First-principles data

Q: What does PBEsol give for a (112̄0)-oriented trigonal CSi₇ surface (space group #156) (3.6 Å thick)?
A: The surface energy is 0.81 J/m2.

Q: What does PET-OMat-S (machine-learned potential) give for the (10-10) surface of WN (space group P63mc) (7.6 Å film)?
A: The surface energy is 1.23 J/m2.

Q: What does revPBE give for a (001)-oriented rock salt HfN surface (space group #225) (13.6 Å thick) (remark: doubtful: it includes the strain energy of another functional's geometry)?
A: The surface energy is 1.37 J/m2.

Task: estimate the LDA (VWN) result for the (10-10) surface of hcp Zn (space group P63/mmc) (11.3 Å film) (remark: doubtful: it includes the strain energy of another functional's geometry).
Answer: surface energy 0.99 J/m2
In experiments on Zn (P63/mmc), the mean surface energy is 0.83 J/m² (at melting point).

Q: What does PBE give for a (100)-oriented MnP-type PdSi surface (11.1 Å thick) (remark: doubtful: it includes the strain energy of another functional's geometry)?
A: The surface energy is 1.49 J/m2.

Q: What does PBE give for a (112̄0)-oriented rhombohedral NaLaOSe surface (space group #160) (16.0 Å thick)?
A: The surface energy is 0.33 J/m2.

Task: estimate the PBEsol result for a (112̄0)-oriented rhombohedral InAlAsSb surface (space group #160) (4.3 Å thick).
Answer: surface energy 0.42 J/m2

Q: What does r2SCAN give for a (112̄0)-oriented trigonal InGaAs₂ surface (space group #156) (8.4 Å thick) (remark: doubtful: it includes the strain energy of another functional's geometry)?
A: The surface energy is 0.49 J/m2.